r²SCAN+rVV10 gives rhombohedral Br6 Dy1 Na3 [R3] a minimum Dy–Br interatomic distance of 2.78 Å and a minimum Na–Br interatomic distance of 2.88 Å. r²SCAN+rVV10 gives Rb4CuAuP2 [C2/m] an energy above the hull (EAH) of 0.0 meV per atom, a cohesive energy of 2.78 eV/atom, a calculated density of 4.73 g/cm^3 and an E$_{form}$ (SOC) of -0.480 eV/atom.